tetragonal LaCu2Au4 (I4/mmm)
functional: r2SCAN
density: 13.50 g/cm³
energy relative to the most stable decomposition products: 73 meV atom⁻¹
cohesive energy per atom: 4.04 eV/atom
density of states at the Fermi level: 0.57 per eV per atom

NiAlO2 (C2/m)
functional: r2SCAN
density: 5.00 g/cm³
energy relative to the most stable decomposition products: 131 meV atom⁻¹
cohesive energy per atom: 5.72 eV/atom

Y2ScH6 (Immm)
functional: r2SCAN
density: 3.90 g/cm³
energy relative to the most stable decomposition products: 20 meV atom⁻¹
cohesive energy per atom: 3.68 eV/atom
density of states at the Fermi level: 0.23 per eV per atom

cubic Ti4RuGe (F-43m)
functional: r2SCAN
density: 6.06 g/cm³
energy relative to the most stable decomposition products: 220 meV atom⁻¹
cohesive energy per atom: 5.22 eV/atom
density of states at the Fermi level: 1.03 per eV per atom

Ni2Sb2Se5 (I4/mmm)
functional: r²SCAN+rVV10
density: 6.51 g/cm³
energy relative to the most stable decomposition products: 275 meV atom⁻¹
cohesive energy per atom: 3.27 eV/atom
density of states at the Fermi level: 0.59 per eV per atom

rhombohedral Ca3CuOsO6 (R-3c)
functional: r²SCAN+U
density: 5.75 g/cm³

ZnAlPO (P1)
functional: r²SCAN+rVV10
density: 3.77 g/cm³
energy relative to the most stable decomposition products: 97 meV atom⁻¹

Ti2SnO5 (C2/m)
functional: r²SCAN+rVV10
density: 4.68 g/cm³
energy relative to the most stable decomposition products: 46 meV atom⁻¹
cohesive energy per atom: 6.30 eV/atom

triclinic Ni2SiO5 (P-1)
functional: r²SCAN+U
density: 4.23 g/cm³
energy relative to the most stable decomposition products: 106 meV atom⁻¹
density of states at the Fermi level: 0.06 per eV per atom

CaTi2O4 (Cmcm)
functional: r²SCAN+U
density: 4.28 g/cm³
energy relative to the most stable decomposition products: -65 meV atom⁻¹

tetragonal Mn4N3 (P4/nmm)
functional: r2SCAN
density: 6.11 g/cm³
energy relative to the most stable decomposition products: 9 meV atom⁻¹
cohesive energy per atom: 4.47 eV/atom
density of states at the Fermi level: 0.28 per eV per atom

orthorhombic HgZn2O3 (Cmc2_1)
functional: r²SCAN+rVV10
density: 7.89 g/cm³
energy relative to the most stable decomposition products: 58 meV atom⁻¹
cohesive energy per atom: 3.31 eV/atom
density of states at the Fermi level: 0.00 per eV per atom

Bi2Se3 (Fddd)
functional: r²SCAN+D4
density: 7.02 g/cm³
energy relative to the most stable decomposition products: 23 meV atom⁻¹
experimental value: Bi2Se3 (R-3m): density = 7500 kg/m³, or 7.5 g/cm³

orthorhombic CuC (Immm), spin-restricted
functional: r2SCAN
density: 4.48 g/cm³
cohesive energy per atom: 4.96 eV/atom
density of states at the Fermi level: 0.008 per eV per atom
experimental value: CuC (face-centered tetragonal, CaC2-like): density = 4.62 g/cm³ (pycnometry)

tetragonal YMnO4 (I4_1/amd)
functional: r2SCAN
density: 4.41 g/cm³
energy relative to the most stable decomposition products: 63 meV atom⁻¹
cohesive energy per atom: 5.76 eV/atom

orthorhombic RhSbS3 (Pnma)
functional: vdW-DF3-opt2
density: 5.45 g/cm³
energy relative to the most stable decomposition products: -3 meV atom⁻¹

monoclinic MgVBe2 (P2_1/m)
functional: r2SCAN
density: 2.98 g/cm³
energy relative to the most stable decomposition products: 83 meV atom⁻¹
cohesive energy per atom: 3.60 eV/atom
density of states at the Fermi level: 0.41 per eV per atom

hexagonal CoRu4Rh3 (P-6m2)
functional: r2SCAN
density: 12.03 g/cm³
energy relative to the most stable decomposition products: 89 meV atom⁻¹
cohesive energy per atom: 5.70 eV/atom
density of states at the Fermi level: 1.00 per eV per atom

triclinic Ni2Mo3Cl14 (P-1)
functional: r²SCAN+U+rVV10
density: 3.14 g/cm³
energy relative to the most stable decomposition products: 44 meV atom⁻¹

monoclinic ZrMoGa3 (Pc)
functional: PBEsol
density: 8.22 g/cm³
density of states at the Fermi level: 0.50 per eV per atom

Hf2Nb2Mn6GaAl (P-3m1)
functional: r2SCAN
density: 8.67 g/cm³
energy relative to the most stable decomposition products: 16 meV atom⁻¹
cohesive energy per atom: 4.52 eV/atom
density of states at the Fermi level: 0.72 per eV per atom

monoclinic Bi2ZnO4 (Cc)
functional: r²SCAN+rVV10
density: 8.66 g/cm³
energy relative to the most stable decomposition products: 74 meV atom⁻¹
cohesive energy per atom: 3.93 eV/atom

trigonal BaRu2O5 (P3m1)
functional: r2SCAN
density: 6.91 g/cm³
energy relative to the most stable decomposition products: 33 meV atom⁻¹
cohesive energy per atom: 5.30 eV/atom
density of states at the Fermi level: 0.17 per eV per atom

CaBiGaB2O7 (Cmm2)
functional: r2SCAN
density: 5.70 g/cm³
energy relative to the most stable decomposition products: 2 meV atom⁻¹
cohesive energy per atom: 5.71 eV/atom